Computed values

With RPBE on r2SCAN geometries, we obtain for a recoiling Al atom in AlF3 (α-AlF3 structure, bonded to 6 F, 176-atom cell at 0 K, kicked along [-0.28 1 -0.72 -0.28], 24° from pointing at a bonded neighbour, on a line that passes 0.8 Å from the F atom 1.6 Å ahead, one trajectory after a recoil of 74 eV) (remark: not checked against measurements) a potential energy over the perfect crystal's (at the trajectory's highest frame) of 45.37 eV.
Calculations on the reaction CHCHCHCHCCHCH* → CHCHCCHCH* + C2H2* on Rh(100) with rev-vdW-DF2 yield a C-C distance in the transition state (breaking bond) of 1.90 Å, a magnitude of the transition state's imaginary frequency (rigid slab) of 546 cm-1, a net Bader charge on the adsorbate in the transition state of -0.78 e and a zero-point correction to the forward barrier of -0.11 eV.
With dielectric-dependent r2SCAN hybrid on r2SCAN geometries, we obtain for fluorine interstitial at the 90° Shockley partial in cubic Si (silicon) (space group Fd-3m) (Burgers vector 1/6⟨112⟩, line along ⟨110⟩, glide plane (111), core structure: glide set, with the single-period reconstruction, one defect per 15.4 Å of line) (remark: the same calculation in r2SCAN missed its lab check; the clean core has a lower form, which was corrected for) a binding energy to the dislocation (positive if they attract, charge +1) of 0.83 eV.
With r2SCAN with a full core hole, we obtain for an O atom (neighbours Zn at 2.04 Å (which has 5 O), In at 2.07 Å (4 O), In at 2.12 Å (5 O), Zn at 2.14 Å (5 O); 2.73 Å from the defect) at an O vacancy (charge 0; the missing O was bonded to 2 In and 1 Zn; nearest metals In at 1.7 Å, In at 2.2 Å, Zn at 2.4 Å, In at 3.0 Å and In at 3.1 Å) in amorphous In-Ga-Zn oxide (In:Ga:Zn = 2:1:3) (1 eV broadening, energy scale calibrated to ZnO's measured peak) (remark: such values missed their lab check; a learned potential made the glass) an onset of the O K-edge absorption (where the cross-section reaches 0.25 Mb) of 531.10 eV, a centroid of the O K-edge absorption (over 528 to 548 eV) of 538.41 eV, a peak energy of the O K-edge absorption (1st of 3 peaks) of 533.3 eV, a peak energy of the O K-edge absorption (2nd of 3 peaks) of 538.2 eV and a peak energy of the O K-edge absorption (3rd of 3 peaks) of 542.4 eV.
With rev-vdW-DF2, we obtain for H in place of one Al atom 5.5 Å below the Al-terminated γ-TiAl(110) surface (indices of the four-atom cell, H sits at the side of the vacancy, whose formation is included) a height of H above the clean surface's top atoms of -5.56 Å, a displacement of H from the lattice site of 1.45 Å, a distance from H to the nearest Ti of 2.01 Å, a Bader charge of H of -0.58 e and a largest displacement of a host atom of 0.07 Å.
Calculations on the reaction B2H6(g) → BH3* + BH3(g) (dissociative adsorption) at the two atoms of one dimer (bare Ge and bare Ge) on otherwise H-terminated Ge(001)-2×1 with +1.5% in-plane strain (2.64 nm² slab cell) with r2SCAN+rVV10 yield a length of the new B-Ge bond in the product of 2.22 Å.
With PBEsol ΔSCF on HSE06 geometries, we obtain for a Ga atom (bonded to 5 O at 1.81 to 2.21 Å; 3.7 Å from the defect's centre; 0.9 Å into the amorphous InGaZnO4 from the interface) at C on O's site with added H (charge +7; 4.6 Å into the amorphous InGaZnO4 from the interface) in a stack of amorphous Al2O3 on an amorphous InGaZnO4 substrate (remark: atoms' shifts narrowly missed their lab check; one small model of the interface; includes a wider rearrangement of the stack; an unsure alignment; atoms move off their sites) a core-level Ga 2p binding-energy shift (relative to the same atom without the defect) of 1.67 eV, an initial-state part of the Ga 2p shift (relative to the same atom without the defect) of 1.60 eV and a final-state (screening) part of the Ga 2p shift (relative to the same atom without the defect) of 0.07 eV.
Calculations on Cd on Al's site in wurtzite AlN (space group P63mc) (charge +1, spin 1, about C1 symmetry, nucleus: Al with 4 N at 1.88 to 1.90 Å, 1.9 Å from the atom with the most spin, mean of 2 alike) with HSE06 (remark: the isotropic part lacks core polarization) yield an isotropic ²⁷Al hyperfine coupling a of -10.3 MHz and an axial ²⁷Al hyperfine coupling b (A∥ = a + 2b) of 0.42 MHz.
Calculations on one Xe atom in a-SiCN:H with 21 at.% H (modeled as Si46N32C26H28) (at one cell's bottleneck, in a ring of 11 Si, 4 C and 7 N atoms, centred 1.66 Å from the nearest atom of the undisturbed glass, closest contact Xe to H 2.37 Å) with r2SCAN+rVV10 (remark: the glass is a bond-switching model; counted from a lower form of the glass) yield a length of the hop over the barrier of 5.2 Å, a largest net move of an atom of the glass in the hop over the barrier of 0.7 Å, a barrier of that single hop from its shallower side (at coarser settings) of 0.03 eV and a barrier of that single hop from its deeper side (at coarser settings) of 4.26 eV.
With r2SCAN+rVV10, we obtain for a short-circuited TiN(111)/Hf0.5Zr0.5O2(001)/TiN(111) capacitor with a polar Pca2_1 film and Ti-terminated electrodes (8 cation planes thick, ordered alloy, rock-salt TiN strained to fit the film, abrupt single-domain model, polarization counted from cubic fluorite, polarized from bottom to top, with one added O atom between cation planes 2 and 3 from the bottom, one per 79 Å², neutral cell, planes counted from the interface that the polarization points away from) (remark: not checked against measurements; the film became distorted at an interface) a mean cation Bader charge in cation plane 7 of 2.55 e and a mean cation Bader charge in cation plane 8 of 1.99 e.
With ωB97M-V/SMD//B3LYP-D4, we obtain for hydrolysis of the Si–O bond in the SiO2 cluster model Si(OH)3-OSi(OH)3 by H2O in aqueous solution (associative route in pure H₂O, 6 explicit waters in addition to the reactants) (remark: this method missed its lab check) a gas-phase electronic part of the Gibbs energy barrier at 25 °C of 46.2 kJ/mol, a continuum solvation part of the Gibbs energy barrier at 25 °C of 14.9 kJ/mol, a zero-point part of the Gibbs energy barrier at 25 °C of 7.0 kJ/mol, a thermal enthalpy part of the Gibbs energy barrier at 25 °C of -6.3 kJ/mol and an entropic (-TΔS) part of the Gibbs energy barrier at 25 °C of 15.0 kJ/mol.
Calculations on the gas-phase abstraction Ta(CH3)3Cl2 + OH → Ta(CH2)(CH3)2Cl2 + H2O with transition-state theory with Eckart tunneling on ωB97M-V//ωB97X-D3(BJ) (remark: not checked against measurements; overstated, as the saddle lies below the reactants; the pair may be trapped as a complex) yield a log10 of the rate constant in cm³ molecule⁻¹ s⁻¹ (100 °C, high-pressure limit) of -9.6, a log10 of the rate constant in cm³ molecule⁻¹ s⁻¹ (200 °C, high-pressure limit) of -10.1, a log10 of the rate constant in cm³ molecule⁻¹ s⁻¹ (300 °C, high-pressure limit) of -10.5 and a log10 of the rate constant in cm³ molecule⁻¹ s⁻¹ (400 °C, high-pressure limit) of -10.7.